Computed values

Crystal & System & Method & Remark & Quadrupole coupling eQVzz/h of ¹⁷O [MHz] & Net spin on the atom (in its Voronoi cell) [electrons] \\
\hline
monoclinic HfO2 & yttrium–copper defect pair (Y_Hf–Cu_i), charge -1, spin 1/2, about C1 symmetry, nucleus: O with 4 Hf at 2.10 to 2.32 Å and 1 Cu at 2.19 Å, 2.19 Å from the atom with the most spin & r²SCAN on HSE06 geometries & this charge is never the stable one & 1.36 & 0.076 \\